{"formula": "monolayer ZrS3/Re(0001)", "xc": "r2SCAN+rVV10", "remark": "the sheet didn't stay whole", "unrelaxed separation energy per unit area [J/m^2]": 3.509, "equilibrium interlayer distance d_eq [Å]": 2.025, "work function Φ of the contact [eV]": 5.062, "vacuum level with the sheet relative to that without it [eV]": -0.286}